Calculated properties

compound & case & theory & remark & harmonic wavenumber [cm-1] & harmonic wavenumber with D in place of H [cm-1] \\
\hline
Q³ α-cristobalite SiO2(101) surface (4.9 SiOH nm⁻²) & band of the Si-O stretch of OH bonded to Si (mixed with the motion of the slab's own bonds; one mode per cell) at the reacting site after the step O-HfCl3* + H2Se → O-HfCl2(SeH)* + HCl (earlier: HfCl4 binds at O-H and loses Cl as HCl), in-plane cell area of 1.6 nm² & r2SCAN+rVV10 & such values missed their lab check in r2SCAN+rVV10; the product may have lower forms & 945 & 953 \\